First-principles data

When the elementary step H2O* ⟶ OH* + H* on a Ru(0001) surface precovered with 4-isopropyltoluene at 0.6 nm⁻² (1.59 nm² cell, cymene: p-cymene) is calculated with harmonic transition-state theory on rev-vdW-DF2 (remark: this method missed its lab check on clean surfaces' barriers), the lg(k_fwd/s⁻¹) at 200 °C is 7.6, the lg(k_fwd/s⁻¹) at 300 °C is 8.4, the lg(k_fwd/s⁻¹) at 400 °C is 9.0 and the log10 of the reverse rate coefficient in s⁻¹ per surface site at 300 °C, for unit coverages of the reacting species is 4.3.

We ran harmonic transition-state theory on rev-vdW-DF2 on the reaction cyclo[CCCH2CH2CHCHCH2CH2]* → cyclo[CCCH2CH2CCHCH2CH2]* + H* on Ir(100) (remark: this method missed its lab check on barriers) and found that its lg(k_fwd/s⁻¹) at 200 °C is 11.9, its lg(k_fwd/s⁻¹) at 300 °C is 12.1, its lg(k_fwd/s⁻¹) at 400 °C is 12.3 and its log10 of the reverse rate coefficient in s⁻¹ per surface site at 300 °C, for unit coverages of the reacting species is 7.4.

When the reaction CH3OH* → CH2OH* + H* on Rh(211) precovered with 1.7 hfac per nm² (1.78 nm² cell, hfac: hexafluoroacetylacetonate) is calculated with harmonic transition-state theory on optB88-vdW//rev-vdW-DF2 (remark: the same calculation in rev-vdW-DF2 missed its lab check on clean surfaces' barriers; the layer has a lower arrangement that the search missed; the layer rearranges into a higher form than its reference, and a lower one may exist; the search may have missed a lower arrangement of the layer), the lg(k_fwd/s⁻¹) at 200 °C is 6.0, the lg(k_fwd/s⁻¹) at 300 °C is 7.0, the lg(k_fwd/s⁻¹) at 400 °C is 7.7 and the log10 of the reverse rate coefficient in s⁻¹ per surface site at 300 °C, for unit coverages of the reacting species is 6.3.